InGaSe3 (C2/m), neutral Se vacancy (2-fold site), 30-atom cell; r²SCAN+D3(BJ); average outward displacement of the defect's nearest neighbors -0.355 Å; displacement d_max of the most displaced host atom 0.415 Å
Fe4PdNi5 (No. 47), V_Fe^{0} (next to 3 Fe, 8 Ni and 1 Pd), 40 atoms per supercell; r2SCAN; average outward displacement of the defect's nearest neighbors -0.043 Å; displacement d_max of the most displaced host atom 0.237 Å
MgHgAs (P-1); MACE-MPA-0 (machine-learned potential); average volume per atom 26.9 Å³/atom
Zn3TlInSe6 (No. 146); DD-r²SCANH; calculated band gap 1.26 eV
KEuPdO3 (No. 12), (100) facet, t_film = 12.6 Å; PBEsol; mean distance to the closest neighbouring atom 2.165 Å; extent of the slab's atomic coordinates along the surface normal 10.38 Å; shortest nearest-neighbor distance 1.959 Å
VAl5 (No. 182); PBEsol; polycrystalline transverse sound velocity 4.500 km s⁻¹; θD from elastic constants 602.0 K
NiGaAlO4 (Imma), neutral Ga-on-Ni antisite, 28-atom cell; r2SCAN (remark: not the ground state); average outward displacement of the defect's nearest neighbors -0.062 Å; displacement d_max of the most displaced host atom 0.068 Å
Y3Cu2Zn4 (C2/m), (001) surface, 7.6 Å film; WC; D(E) averaged from about 0.2 eV below to about 0.2 eV above EF 1.006 states/eV per atom
HfZrSSe3, neutral Zr vacancy in a sheet, 48-atom cell; r2SCAN; out-of-plane distance between the outermost atoms 3.338 Å; average outward displacement of the defect's nearest neighbors -0.273 Å; displacement d_max of the most displaced host atom 2.047 Å
MgNb2S4 (No. 58), (100) facet, t_film = 11.5 Å; r2SCAN; mean distance to the closest neighbouring atom 2.461 Å; extent of the slab's atomic coordinates along the surface normal 10.75 Å; shortest nearest-neighbor distance 2.415 Å
CaMg2Cu4, (100)-oriented film, roughly 13 angstroms thick, using the ordered phase's crystallographic axes, outermost copper atoms replaced by lithium; HSE06; electron work function 2.92 eV
Ca2Pt3AuGe4 (P-4m2), neutral B interstitial, 30-atom cell; optB88-vdW; D(E) averaged from about 0.4 eV below to about 0.4 eV above EF 0.422 states/eV per atom